Ba2AlSbTe5 (Pnma) | r2SCAN+rVV10 | VB1–VB2 splitting: 0.00 eV
C2H4N2O2 (P21/c) | r2SCAN+rVV10 | VB1–VB2 splitting: 0.00 eV
C15H13NO3 (P-1) | r2SCAN+rVV10 | VB1–VB2 splitting: 0.19 eV
Bi3Mg2Nb3O14 (R-3m) | DFT (r2SCAN) | VB1–VB2 splitting: 0.00 eV